Simulation summary

Task: estimate the BEEF-vdW result for palladium gold arsenide (Pd5AuAs) [P4/mmm, tetragonal].
Answer: mean density of states in a window of roughly ±0.4 eV centred on E_F 0.523 states/eV per atom

Task: estimate the GGA-PBEsol result for CrB-type YSi.
Answer: mean density of states in a window of roughly ±0.4 eV centred on E_F 0.544 states/eV per atom